Formula & Symmetry & Case & Method & Volume [Å³/atom] \\
\hline
TaIr$_5$ & Cmmm, No. 65 & +1.5% biaxial strain in the (001) plane & DFT-r2SCAN & 14.9 \\
YSc$_2$InN & P4/mmm, No. 123 & +0.75% uniaxial strain along [110] & MS-B86bl & 19.7 \\
MgPb$_5$ & P-62m, No. 189 & - & SevenNet-0 (machine-learned potential) & 30.4 \\
InAlP$_2$ & P3m1, No. 156 & - & DFT-HSE06 & 22.9 \\